crystal	system	functional	remark	result
pristine (10-10)-oriented slab of wurtzite-phase ZnO	Cl atom (in Cl2Hf; bonded to Hf, and to Zn of the surface; one of 2 alike) of the adsorbed product of the step HfCl3* → HfCl2* + Cl* (earlier: HfCl4 dissociates at its bond to Cl), coverage 0.75 per nm²	PBEsol ΔSCF on r2SCAN+rVV10 geometries	its lab check passed, but had no case like this; the product may have lower forms	Cl 2p3/2 core-electron binding energy (CEBE) from the adsorbate-free substrate's vacuum level on a scale anchored to one measured line 204.09 eV
reaction H2* → 2 H* on Si-terminated tetragonal MoSi2(112) precovered with 14.5 O per nm²	1.24 nm² cell	RPBE//rev-vdW-DF2	the layer has a lower arrangement that the search missed; the surface itself rearranges; may include a further rebuilding of the surface	apparent activation barrier, referenced to the gas-phase reactant 1.41 eV